Computed values

Within rev-vdW-DF2, Mo(NH3)I* → Mo(NH3)* + I* on the Mo/N-terminated β-Mo2N(001) surface is found to have a transition-state Mo–I bond length for the bond being broken of 3.19 Å, an imaginary frequency of the transition state (magnitude, rigid slab) of 26 cm^-1, a net Bader charge of the adsorbate at the transition state of -0.13 e and a zero-point energy correction to the forward activation energy of 0.00 eV.